{"compound": "clean (111) facet of Cu", "system": "reaction Ru(EtCp)(dmpd) → Ru(dmpd)* + EtCp* (Ru(EtCp)(dmpd) = (2,4-dimethylpentadienyl)(ethylcyclopentadienyl)ruthenium) at a full inhibitor layer of butanethiol (bound by BuSH → C4H9S* + ½ H2; 6.1 per nm²), less one molecule per cell,, surface cell area 1.48 nm², p = 10 Pa", "method": "transition-state theory on r2SCAN+rVV10", "remark": "not checked against measurements; a surface atom is drawn up, over an unknown barrier; from a constrained structure, not a true saddle; its electronic state is in doubt; with estimated vibrations", "log10 of the prefactor of the reaction from the adsorbed state in s⁻¹ at 250 °C": 13.6, "log10 k_fwd (k_fwd in s⁻¹, adsorbed reactant) at 250 °C": -31.2}
{"compound": "clean (0001) facet of Ru", "system": "reaction [C4H7O2]* + Ru(tmm)(CO)3 → [C4H7O2]Ru(tmm)(CO)2* + CO (Ru(tmm)(CO)3 = tricarbonyl(trimethylenemethane)ruthenium) at a full inhibitor layer of butanoic acid (bound by nPrCOOH → C4H7O2* + ½ H2; 6.3 per nm²), less one molecule per cell,, surface cell area 1.57 nm², p = 10 Pa", "method": "transition-state theory on r2SCAN+rVV10", "remark": "not checked against measurements; from a constrained structure, not a true saddle; with estimated vibrations", "log10 of the prefactor of the reaction from the adsorbed state in s⁻¹ at 250 °C": 12.5, "log10 k_fwd (k_fwd in s⁻¹, adsorbed reactant) at 250 °C": -38.3}
{"compound": "bare TiN(100) slab", "system": "reaction [C5H4N]* + Mo(CO)6 → [C5H4N]Mo(CO)5* + CO at a full inhibitor layer of pyridine (bound by pyridine → C5H4N* + ½ H2; 4.5 per nm²), less one molecule per cell,, surface cell area 1.78 nm², p = 10 Pa", "method": "transition-state theory on r2SCAN+rVV10", "remark": "not checked against measurements; from a constrained structure, not a true saddle; its electronic state is in doubt; with estimated vibrations", "log10 of the prefactor of the reaction from the adsorbed state in s⁻¹ at 250 °C": 10.6, "log10 k_fwd (k_fwd in s⁻¹, adsorbed reactant) at 250 °C": -27.7}
{"compound": "amorphous SiO2 with 4.1 OH per 100 Å² of surface", "system": "reaction O-[C10H23Si]* + MoCl5 → O-MoCl4* + [C10H23Si]Cl at a full inhibitor layer of (dimethylamino)dimethyl(octyl)silane (bound by SiMe2(nOct)(NMe2) + H* → SiC10H23* + C2H7N; 2.8 per nm²), less one molecule per cell,, surface cell area 1.45 nm², p = 10 Pa", "method": "transition-state theory on r2SCAN+rVV10", "remark": "not checked against measurements; one patch of a glass that a learned potential made; the reference layer relaxed to a lower form; the slab has a lower form; with estimated vibrations", "log10 of the prefactor of the reaction from the adsorbed state in s⁻¹ at 400 °C": 10.6, "log10 k_fwd (k_fwd in s⁻¹, adsorbed reactant) at 400 °C": -10.1}
{"compound": "amorphous HfO2 with 6.7 OH per 100 Å² of surface", "system": "reaction [C5H7O2]* + Hf(MeCp)2Me2 → Me* + [C5H7O2]Hf(MeCp)2Me* (Hf(MeCp)2Me2 = dimethylbis(methylcyclopentadienyl)hafnium) at a full inhibitor layer of acetylacetone (enol) (bound by Hacac + OH* → C5H7O2* + H2O; 3.3 per nm²), less one molecule per cell,, surface cell area 1.19 nm², p = 10 Pa", "method": "transition-state theory on r2SCAN+rVV10", "remark": "not checked against measurements; an unconfirmed saddle; one patch of a glass that a learned potential made; with estimated vibrations", "log10 of the prefactor of the reaction from the adsorbed state in s⁻¹ at 250 °C": 11.3, "log10 k_fwd (k_fwd in s⁻¹, adsorbed reactant) at 250 °C": -8.8}
{"compound": "clean (110) facet of W", "system": "reaction [C4H9S]* + Mo(MeCp)(CO)2(NO) → MeCp* + [C4H9S]Mo(CO)2(NO) (Mo(MeCp)(CO)2(NO) = dicarbonyl(methylcyclopentadienyl)(nitrosyl)molybdenum) at a full inhibitor layer of butanethiol (bound by BuSH → C4H9S* + ½ H2; 6.1 per nm²), surface cell area 1.48 nm², p = 10 Pa", "method": "transition-state theory on r2SCAN+rVV10", "remark": "not checked against measurements; a structure isn't fully relaxed; an inhibitor lifts off the surface, over an unknown barrier; from a constrained structure, not a true saddle; includes a rearrangement of the surface; other bonds change too; the top may be a constrained point on the way into the layer; with estimated vibrations", "log10 of the prefactor of the reaction from the adsorbed state in s⁻¹ at 250 °C": 8.9, "log10 k_fwd (k_fwd in s⁻¹, adsorbed reactant) at 250 °C": -36.3}